{"formula": "La5Bi3", "sg": "P63/mcm, hexagonal", "xc": "r2SCAN+rVV10", "calculated E_g [eV]": 0.0}
{"formula": "Li3CuO2", "sg": "Cmme, orthorhombic", "xc": "r2SCANh", "E_f [eV/atom]": -1.6}
{"formula": "Cs3Sn2HO3", "sg": "P-3m1, trigonal", "case": "start: HSE06", "xc": "GW (G0W0 from HSE06)", "calculated E_g [eV]": 3.3}
{"formula": "Na3MoCl6", "sg": "P63/mcm", "xc": "r2SCAN+rVV10", "net spin moment [μB/atom]": 0.0}